Calculated properties

| compound | symmetry | case | functional | remark | result |
|---|---|---|---|---|---|
| uncovered (110) surface of TiO$_{2}$ with the rutile structure | - | ordered monolayer of the carboxylic acid C5H10O2 (R-COOH → RCOO* + H*, R = butyl, H* on a surface anion), 2.61 molecules per nm², 1 per cell | rev-vdW-DF2 | this kind of calculation missed its lab check; sensitive to the slab's thickness | SAM thickness (uncoated surface's top atom to molecules' top atom, H atoms excluded) 3.1 Å |
| TiN(100) surface without adsorbates | - | one impact of a neutral 25 eV Xe atom, incident along the normal, on a line that passes 1.08 Å from N at the top and 1.12 Å from Ti 0.2 Å below the top, slab at 0 K, depths below the host's highest atom, negative above it | r²SCAN molecular dynamics | one trajectory, not a mean | slab KE at t = 1.3 fs 0.00 eV; slab KE at t = 11.6 fs 0.00 eV; slab KE at t = 22.3 fs 0.00 eV; slab KE at t = 33.1 fs 0.05 eV; slab KE at t = 44.4 fs 0.67 eV; slab KE at t = 55 fs 3.73 eV |
| normal-density amorphous SiO$_{2}$ generated by bond switching | - | reaction Si-O + HCl → Si-Cl + H-O of one molecule with one Si-O bond, at one 1.62 Å bond picked as typical, with the attacked Si bonded to 4 O, and the leaving O to 2 Si at an angle of 156° to the bond | r²SCAN on r²SCAN+rVV10 geometries | the same calculation in r2SCAN+rVV10 missed its lab check on reaction energies; the glass is a bond-switching model; the attacked bond doesn't fully break | product-state energy with the free molecule plus empty glass as the zero of energy (negative = more stable) 1.50 eV |
| α-AlF$_{3}$(01-12) at its sixfold-coordinated site | - | ligand transfer F* + TiCl4 → Cl* + TiFCl3, which hands Cl to a top Al atom (originally bonded to 6 F; already with 1 Cl in place of as many F), 1.92 nm² cell | ωB97M-V//r²SCAN+rVV10 | not checked against measurements | pre-reaction adsorption energy, negative for a bound state -1.57 eV |
| 2H-MoTe2 (P63/mmc) with Se on 2.08% of the Te sites (5.4×10²⁰ cm⁻³) | - | bulk layered crystal, periodic array of neutral dopants, at the undoped r2SCAN+rVV10 lattice, site symmetry 3m | r²SCAN+rVV10 | not checked against measurements | mean nearest-neighbour distance of selenium 2.547 Å; off-centre displacement of selenium 0.22 Å; average bond length of the replaced host atom before doping 2.722 Å |
| unsaturated bond on a Si atom bonded to three O atoms, close to the interface of SiO$_{2}$ on Si$_{0.75}$Ge$_{0.25}$(110) strained to match Si | - | 4.3 Å into the amorphous SiO2 from interface 2, total charge 0, reaction: Si-H + HF → Si-F + H2 | HISS | one path at one site in one model; not checked against measurements | initial state (IS) energy with the noninteracting neutral passivated defect and HF gas molecule as the reference -0.23 eV; saddle-point energy measured from the neutral passivated site and a gas-phase HF molecule at infinite separation 1.59 eV; reaction energy from isolated reactants to isolated products -1.32 eV |
| a-Ga$_{2}$O$_{3}$ | - | O atom (bonded to 3 Ga; 3.60 Å from the defect) at interstitial H (charge -1; as H on metal; nearest metals Ga at 1.6 Å, Ga at 2.0 Å, Ga at 2.7 Å, Ga at 2.9 Å and Ga at 2.9 Å) | DFT (r2SCAN) | not checked against measurements; a learned potential made the glass; usually not the lowest form at this charge; without the cell's charged background, about 0.2 eV higher per unit of positive charge; with the core hole its sign may differ | initial-state chemical shift of the O 1s binding energy from its mean in the defect-free film -0.31 eV; O 1s BE shift (initial state only, same atom, defective minus pristine) -0.21 eV |
| amorphous In-Ga-Zn oxide (In:Ga:Zn = 2:1:2) | - | O atom (bonded to 1 In and 2 Zn; 3.09 Å from the defect) at interstitial H (charge -1; as a hydroxyl; nearest metals Zn at 2.5 Å, In at 2.7 Å, In at 2.8 Å, In at 3.0 Å and Zn at 3.1 Å) | DFT (r2SCAN) | not checked against measurements; a learned potential made the glass; metals trap two of the electrons, and in HSE06 such forms are almost never as stable as charge +1; includes a lasting rearrangement of the glass; without the cell's charged background, about 0.2 eV higher per unit of positive charge; with the core hole its sign may differ | initial-state chemical shift of the O 1s binding energy from its mean in the defect-free film -0.40 eV; O 1s BE shift (initial state only, same atom, defective minus pristine) -0.24 eV |
| clean W(110) surface | - | Br atom (bonded to 3 W of the surface; one of 2 alike) of reacted TiBr4 (split into Br2Ti (on W) and 2 × Br (on W)), coverage 0.88 per nm² | RPBE ΔSCF on r²SCAN+rVV10 geometries | not checked against measurements; other products may be lower | ΔBE(Br 3d5/2) vs. Br bonded to Ti in TiBr$_{4}$(g) (adsorbate-free surface work function Φ added) -1.28 eV |
| bare Ta(110) | - | ordered monolayer of the carboxylic acid C13H10O2 (R-COOH → RCOO* + ½ H2, R = biphenyl-4-yl), 4.35 molecules per nm², 2 per cell | rev-vdW-DF2 | this kind of calculation missed its lab check; such changes were mostly too negative; a carboxylate has bent over, and binds through its carbon too | overlayer-induced change in work function ΔW -1.22 eV |
| interstitial H in amorphous In-Ga-Sn oxide (In:Ga:Sn = 4:1:1) | - | - | HSE06 (relaxed in HSE06) | a learned potential made the glass; not checked against measurements; the RPA puts such levels lower in energy | between-sample standard deviation of the +1/-1 thermodynamic transition level, with each charge state at its energetically most favorable site and the -1 state restricted to the hydride 0.12 eV |
| Mo(acac)3 adsorbed on O-precovered Mo(110) (6.8 O/nm²) | - | 1.75 nm² cell, acac: acetylacetonate | rev-vdW-DF2 | this method missed its lab check on clean surfaces | adsorbate binding energy (negative = attractive) -5.13 eV; change in adsorption energy relative to the clean surface (positive = weaker binding) 1.70 eV |
| isolated Mo_ad on Al(111) (biaxial tension, ε = 3%) | - | - | transition-state theory on RPBE with r²SCAN+rVV10's prefactor | not checked against measurements; functionals disagree on its spin; the prefactor is assumed, and may be tenfold off | exchange frequency per pathway with a surface atom at 25 °C 1.7e+11 s⁻¹; exchange frequency per pathway with a surface atom at 100 °C 3.8e+11 s⁻¹ |
| HfAl$_{2}$O$_{5}$ (amorphous) | - | one Ne atom, at one cell's lowest site, centred 2.43 Å from the nearest atom of the undisturbed glass, closest contact Ne to O 2.54 Å | rev-vdW-DF2 on r²SCAN+rVV10 geometries | not checked against measurements; a learned potential made the glass | E(host + dissolved gas) − E(host) − E(free gas) 0.37 eV |
| AlN(10-10) with 1 ML of NH$_{2}$ on Al and 1 ML of H on N (1 ML = one per top-layer atom of that element) | - | surface N atom (bonded to 2 H and Al, and to Si of the adsorbate; 0.1 Å above the adsorbate-free surface's top heavy atom) beside the adsorbed product of the step N-H* + SiCl4 → N-SiCl3* + HCl, coverage 1.08 per nm² | r²SCAN ΔSCF on r²SCAN+rVV10 geometries | its lab check passed, but had no case like this; the product may have lower forms | N 1s core-level binding energy (CLBE, from the surface's pre-adsorption vacuum level, aligned to one measured peak) 402.97 eV; ΔBE(N 1s) vs. the substrate peak 2.10 eV; N 1s CLS in the initial-state approximation, relative to the substrate peak 1.17 eV; final-state contribution to the N 1s core-level shift relative to the substrate peak 0.93 eV |
| Si-N bond breaking by aqueous NH$_{4}$⁺/HF$_{2}$⁻ etchant in the Si nitride model cluster Si(OH)$_{2}$F-NHSiH$_{3}$ | - | 3 further explicit waters, etchant at 1 mol/L, its parts already together, associative path | PBE0-D3(BJ)/SMD//B3LYP-D4 | this method missed its lab check; ωB97M-V's Si-N barriers are far below those from measured etch rates | Gibbs energy of activation at 25 °C taken as the largest increase from the reactants or any preceding minimum 44.0 kJ/mol; log₁₀(k$_{TST}$/s⁻¹) per bond (25 °C, [preassociated etchant] = 1 M) 5.1 |
| clean (001) facet of monoclinic WO$_{3}$ | - | reaction H2O → OH* + H* (dissociative adsorption), 1.08 nm² cell | r²SCAN+rVV10 | - | ΔE$_{ZPE}$ of the intrinsic activation barrier (adsorbed state → TS) -0.10 eV; zero-point energy correction to the transition-state energy relative to the separated reactants 0.03 eV; ZPE correction to the adsorption energy of the unreacted adsorbed state 0.13 eV; ZPE(product) − ZPE(separated reactants) 0.11 eV |
| La-for-Ti substitution in a monoclinic HfO$_{2}$(010) stack with TiN(001) electrodes on both sides and 7.5 extra O per nm² | - | in the electrode's outer plane at interface 1, at a site bonded to 5 N + 1 O, 9.4×10¹³ per cm² | DFT (r2SCAN) | one site in one model; only its sign was checked against measurements | electron Schottky barrier shift (positive if the effective work function rises) -0.02 eV |
| amorphous HfO2 between TaN(001) electrodes with 4.8 more O per nm² | - | Hf atom (bonded to 6 O at 2.06 to 2.36 Å and 1 N at 2.51 Å; 2.6 Å from the defect's centre; 2.9 Å into the amorphous HfO2 from the electrode's outer plane) at H on O's site (1.9 Å into the amorphous HfO2 from the electrode's outer plane) in a stack | r²SCAN ΔSCF | atoms' shifts narrowly missed their lab check; one small model of the interface; the stack has a lower, rebuilt form; includes a wider rearrangement of the stack; atoms move off their sites; without the defect, a final state screened by an electron from the metal, up to 1 eV under the poorly screened one; the frozen core made Hf's shifts 21% too large in test molecules | ΔBE (Hf 4f, same atom, with defect minus without) 0.16 eV |
| m-HfO$_{2}$(-111) fluorinated to 18.3 F atoms/nm² | - | one impact of a neutral 50 eV Ar atom, incident at 75° from the normal, on a line that passes 1.62 Å from F 0.6 Å above the top and 1.93 Å from F 1.8 Å above the top, slab at 0 K, depths below the host's highest atom, negative above it | r²SCAN molecular dynamics | one trajectory, not a mean | slab KE at t = 0.8 fs 0.00 eV; slab KE at t = 5 fs 0.00 eV; slab KE at t = 9.2 fs 0.00 eV; slab KE at t = 13.4 fs 0.00 eV; slab KE at t = 17.6 fs 0.00 eV; slab KE at t = 21.7 fs 0.00 eV |
| thermal ALD of TaSi2 on Si-terminated TaSi2(10-12) from TaH3Cp2, then SiH3CH3 | - | doses: 10 Pa for 2 s then 100 Pa for 10 s, with 5 s purges | a mean-field microkinetic model on RPBE//rev-vdW-DF2 (worse than guessing on published processes) | this model missed its lab check; the model has no sink for the precursor's carbon, so any that stays limits growth; saturation is unsure, as dense layers rebuild the surface; no growth of TaSi2, with solid TaC favoured; that may be false, as this functional puts deposition too far uphill | net Si loading per cycle at T = 100 °C 0.00 atoms/nm²; net Ta loading per cycle at T = 100 °C 0.00 atoms/nm²; net Si loading per cycle at T = 200 °C 0.0069 atoms/nm²; net Ta loading per cycle at T = 200 °C 0.00 atoms/nm² |
| NiCp(NO) adsorbed on Ni/Si-terminated NiSi(111) precovered with 1.9 (Cp) per nm² | - | 1.54 nm² cell | optB88-vdW//rev-vdW-DF2 | the same calculation in rev-vdW-DF2 missed its lab check on clean surfaces | adsorbate binding energy (negative = attractive) -2.79 eV |
| diamond cubic elemental silicon | Fd-3m | O in an interstitial position paired with a Te substitutional, charge +1, spin 1/2, about Cs symmetry, nucleus: Te with 4 Si at 2.58 to 2.68 Å, part of the defect, 2.68 Å from the atom with the most spin | hybrid DFT (HSE06) | probably depends on the cell's size | ∫(ρ↑ − ρ↓) dV over the atom's Voronoi cell 0.019 electrons; site-projected net spin of s character (PAW sphere) 0.040 electrons; PAW-sphere p spin population of the atom -0.023 electrons; N$_{d}$↑ − N$_{d}$↓ in the atom's PAW sphere 0.004 electrons |
| SH/H-terminated Ge(100)-(2×1) (one of each per dimer, all SH on one side of the row) | - | etch step (*Ge)2(*GeH)Ge(SH) + HF(g) → (*Ge)2(*GeH)GeF + H2S(g) (HF replacing SH), at the Ge that starts bonded to S at 2.27, Ge at 2.45, Ge at 2.46 and Ge at 2.51 Å, whose 2.27 Å bond breaks, 1.28 nm² cell | transition-state theory on HSE06-D3(BJ)//r²SCAN+rVV10 with a CCSD(T) cluster correction | r2SCAN+rVV10 missed its lab check on barriers | log10 of the elementary-step rate per free surface site in s⁻¹ from the gas at p = 1 Torr and T = 25 °C -15.4; log10 of the elementary-step rate per free surface site in s⁻¹ from the gas at p = 1 Torr and T = 250 °C -7.5; log10 of the elementary-step rate per free surface site in s⁻¹ from the gas at p = 1 Torr and T = 600 °C -3.3; log10(k/s⁻¹) for barrier crossing from the adsorbed state at 25 °C -11.1; log10(k/s⁻¹) for barrier crossing from the adsorbed state at 250 °C -0.9; log10(k/s⁻¹) for barrier crossing from the adsorbed state at 600 °C 4.5 |